Pb5SnSe5S [Pm] by PET-OMat-S (machine-learned potential) → mean atomic volume 29.3 Å3/atom
AgAu3Cu2Ga4 [Amm2] by PBEsol (remark: doubtful: it relaxed to a cell whose proportions differ from the given one's by over 8%) → mean atomic volume 15.6 Å3/atom